Simulation summary

At the r2SCAN meta-GGA level, Fe1 Nb8 Si3 in P422 shows a B0 of 191 GPa.
At the r2SCAN meta-GGA level, Ca2ScSi2 in P4/mbm shows a B0 of 61 GPa.
At the r2SCAN+U level, Ni3 O12 Si4 in P1̄ shows a B0 of 43 GPa.
According to r2SCAN meta-GGA, Ba2 N1 Nb2 O5 in P4/mmm has a B0 of 188 GPa.
According to r2SCAN+rVV10, Ag4 In5 Li5 S20 Tl4 Zn2 in I4̄ has a B0 of 50 GPa.
At the r2SCAN meta-GGA level, Rb6V2O7(O2) in P21 shows a B0 of 33 GPa.
According to r2SCAN meta-GGA, O6 Sn1 Ta2 in P2₁/m has a B0 of 45 GPa.
According to r2SCAN meta-GGA, Cr2 Si3 Ti3 in P6₃/mcm has a B0 of 147 GPa.
According to r2SCAN meta-GGA, Ti5Pt2B8 in P-3m1 has a B0 of 237 GPa.
According to r2SCAN meta-GGA, Al1 O12 Sc1 W3 in P2₁3 has a B0 of 47 GPa.
At the r2SCAN meta-GGA level, PdHf4Zr3O16 in P1 shows a B0 of 220 GPa.
According to r2SCAN meta-GGA, AgHgCdGaS4 in Pc has a B0 of 62 GPa.